Formula  Symmetry  System  Theory  Remark  Result  expt.
Hf<sub>2</sub>SrPbO<sub>6</sub>  #38  -  MACE-MPA-0 (machine-learned potential)  -  volume per atom 14.4 Å3/atom  -
Ta<sub>3</sub>CN<sub>2</sub>  #25  -  DFT (PBEsol)  -  longest N bond length in the first coordination shell 2.178 Å  -
MoZrN<sub>2</sub>  #187  -  DFT (PBEsol)  -  theoretical density 8.362 g/cc; average nearest-neighbor distance ⟨d<sub>NN</sub>⟩ 2.177 Å; unit cell dimension a 2.978 Å; cell parameter along the c axis 5.565 Å; mean distance between the zirconium site and the 6 closest atoms 2.287 Å  -
Cd3Se2Te  P-3m1  -  DFT (r2SCAN)  -  theoretical density 6.978 g/cc; average nearest-neighbor distance ⟨d<sub>NN</sub>⟩ 2.887 Å; unit cell dimension a 4.103 Å; cell parameter along the c axis 10.16 Å; mean distance between the cadmium site and the 6 closest atoms 2.914 Å  -
ZnMgSSe  #156  at p = 3 GPa  GLLB-SC  -  directional harmonic mean hole mass ⟨1/m<sub>h</sub>*⟩⁻¹ 0.456 m_e  -
tantalum mononitride (TaN)  #186  -  PET-MAD-S 1.6 (machine-learned potential)  -  K<sub>0</sub> 272 GPa  TaN (phase not stated): bulk modulus = 288 GPa
SrSnHf2O6  P4/mmm  -  DFT (PBEsol)  -  lowest Γ-point phonon frequency excluding acoustic modes (imaginary reported as negative) -144.4 cm^-1; orientationally averaged electronic relative permittivity ε<sub>r</sub>,∞ 5.714; n<sub>∞</sub> (orientational average) 2.390; optical birefringence (extraordinary minus ordinary) -0.071  -
NbLaSr<sub>2</sub>O<sub>6</sub>  #25  (001) in-plane biaxial strain of +1.5%  DFT (PBEsol)  doubtful  directional harmonic mean hole mass ⟨1/m<sub>h</sub>*⟩⁻¹ 3.579 m_e  -
Ni<sub>2</sub>Sr<sub>2</sub>O<sub>5</sub>  #123  -  DFT (PBE)  -  theoretical density 5.516 g/cc; average nearest-neighbor distance ⟨d<sub>NN</sub>⟩ 2.025 Å; unit cell dimension a 5.558 Å; cell parameter along the c axis 3.631 Å; average distance from the Ni site to its first coordination shell 1.935 Å  -
Ti<sub>2</sub>CaSrO<sub>6</sub>  #225  -  rSCAN  -  conduction-band effective mass 0.59 m_e  -
NiV<sub>2</sub>Na<sub>3</sub>O<sub>6</sub>  #2  -  PBE+U  -  magnetic moment 0.00 Bohr magnetons per atom  -
defect chalcopyrite Al<sub>2</sub>HgS<sub>4</sub>  -  lattice fixed to that of HgGa<sub>2</sub>S<sub>4</sub>  DFT (PBEsol)  -  conduction-band effective mass 0.24 m_e  -
Sb2Te2ClI  P3m1  -  GLLB-SC  -  calculated electronic band gap 1.13 eV  -
HfSiC<sub>2</sub>  #156  -  DFT (PBEsol)  -  directional harmonic mean hole mass ⟨1/m<sub>h</sub>*⟩⁻¹ 0.896 m_e  -
Zr<sub>3</sub>HfO<sub>8</sub>  #115  -2.4% strain along [001], no Poisson relaxation  HSE06@PBE  -  calculated electronic band gap 5.98 eV  -
sphalerite (zinc sulphide)  -  -  hybrid DFT (HSE06)  -  calculated electronic band gap 3.17 eV  band gap = 3.7 eV (sphalerite, 0 K)